First-principles data

Ni<sub>2</sub>Sn(10-10) (P6<sub>3</sub>/mmc), spin-unpolarized
functional: DFT (PBEsol)
remark: perhaps lowered by a distortion
surface energy: 1.41 J/m2

Cs<sub>2</sub>(SH)(SeH) (Pm)
functional: r2SCAN+rVV10
net moment: 0.00 μB/atom

Mg<sub>24</sub>Zn<sub>4</sub>CrV<sub>3</sub>O<sub>32</sub> (I4/mmm)
functional: r2SCANh
volume: 9.4 Å³/atom

Ni<sub>3</sub>Sb<sub>2</sub>Se (Cmcm)
functional: r2SCAN+rVV10
energy of formation: -0.24 eV/atom

Cu3PSe4 (I-42m), (114) surface
functional: r2SCAN+rVV10
remark: may be polar
surface energy: 0.54 J/m2

KCo<sub>4</sub>P<sub>3</sub> (P4/mmm)
functional: r2SCAN meta-GGA
shear modulus: 59 GPa
Young's modulus: 142 GPa

Ni<sub>2</sub>ZnGa (Fm-3m)
functional: r2SCAN meta-GGA
shear modulus: 42 GPa
Young's modulus: 116 GPa

GeTaO<sub>4</sub>F (P4/n)
functional: HSE06 hybrid DFT
volume: 13.9 Å³/atom